Calculated properties

According to LDA, monoclinic HfO$_2$, space group P21/c, doped with barium (6.25% of cation sites) and containing 3.12% compensating oxygen vacancies (epitaxially strained to the (001) plane of the polar phase at 0% biaxial strain, in its own lowest-energy orientation, single Hf$_{30}$Ba$_2$O$_{62}$ SQS) (remark: not checked against measurements) has a mean static relative permittivity at constant strain of 18.5, a static permittivity normal to the film at fixed strain, with its long axis along the film's normal and its twofold axis in the film's plane of 15.6, an ε$_∞$ (mean) of 4.95, a lowest eigenvalue of the clamped static dielectric tensor of 15.4, an intermediate principal static κ at fixed strain of 19.5 and a largest principal static dielectric constant at fixed strain of 20.4.